{"compound": "the gas-phase dissociation SnCl4(OH2)⁻ (in loosely held pieces) → SnCl3(OH2) + Cl⁻", "method": "ωB97M-V//ωB97X-D3(BJ)", "remark": "not checked against measurements", "energy change on dissociation at 0 K [eV]": 2.37}
{"compound": "SiBr2Cl on Si-terminated NbSi2(10-12)", "method": "rev-vdW-DF2", "remark": "this method missed its lab check; some starts fell apart, so it may be short-lived", "formation energy referenced to gas-phase HCl, SiH4, HBr and H2 [eV]": -3.45}
{"compound": "alpha-quartz silica", "system": "Ir replacing Si (IrSi), charge -3, spin 1, about C1 symmetry, nucleus: O with 2 Si at 1.61 Å, 3.37 Å from the atom with the most spin", "method": "PBEsol on HSE06 geometries", "remark": "the ground state is unsure", "¹⁷O A_iso [MHz]": -5.58, "b(¹⁷O) in A∥ = a + 2b [MHz]": -0.77, "¹⁷O nuclear quadrupole coupling e²Qq/h [MHz]": -5.47, "integrated spin magnetization in the atom's Voronoi volume [electrons]": 0.024}
{"compound": "H_i in low-density a-InGaZnO4 (ρ = 5.24 g/cm³)", "system": "simulation cell of 168 atoms, sample ID 6", "method": "HSE06 (relaxed in HSE06) + transition-state theory with r²SCAN prefactors", "remark": "a learned potential made the glass; the activation energy is too high, to judge by measurements", "log10 of the defect diffusivity in cm²/s, charge +1, 100 °C": -20.9, "log10 of the defect diffusivity in cm²/s, charge +1, 200 °C": -16.8, "log10 of the defect diffusivity in cm²/s, charge +1, 300 °C": -14.1, "log10 of the defect diffusivity in cm²/s, charge +1, 400 °C": -12.2}
{"compound": "(Mg, Hf)-codoped w-AlN with Mg on 16.7% and Hf on 16.7% of cation sites", "system": "(0001) film, εxx = εyy = -1%, single SQS cell (Al32Mg8Hf8N48), single ferroelectric domain", "method": "LDA", "remark": "not checked against measurements", "elastic constant C11 [GPa]": 315, "elastic constant C12 [GPa]": 151, "elastic constant C13 [GPa]": 128, "elastic constant C33 [GPa]": 244, "elastic constant C44 [GPa]": 89}
{"compound": "surface reaction Ru(OH)F4(ads) + H(ads) → RuF4(ads) + H2O(ads) on Ru(0001)", "method": "RPBE//rev-vdW-DF2", "remark": "the saddle is only one stage's, and another may be higher; DFT didn't follow the whole path", "ΔE‡ from the separately adsorbed reactants [eV]": 1.20}
{"compound": "gas-phase reaction SiMe3Cl + H2O → SiMe2Cl(OH) + CH4", "method": "ωB97M-V//PBE0-D3(BJ)", "molar enthalpy of reaction, Δ_rH_m, at 298 K [kJ/mol]": -103.6, "ΔG_rxn at 298 K and 1 bar [kJ/mol]": -105, "ΔG_rxn at 500 K and 1 bar [kJ/mol]": -106, "ΔG_rxn at 700 K and 1 bar [kJ/mol]": -106}
{"compound": "HfO2(-111) (monoclinic, hydroxylated, terminal OH 2.3/nm², bridging OH 2.3/nm²)", "system": "loss peak (mostly the O-H stretch of hydrogen-bonded OH bonded to two Hf; the lower in wavenumber of 2 such) in the infrared difference spectrum (after less before, reacting groups only, field normal to the surface, 20 cm-1 line width) of the step (O)2HfCl2* + H2O → (O)2HfCl(OH)* + HCl (earlier: HfCl4 binds at O-H and loses Cl as HCl, then the grafted group loses Cl as HCl to another O-H), supercell cross-section 1.3 nm²", "method": "r²SCAN+rVV10", "remark": "such values missed their lab check in r2SCAN+rVV10; the product may have lower forms", "ν̃_harm [cm⁻¹]": 3220}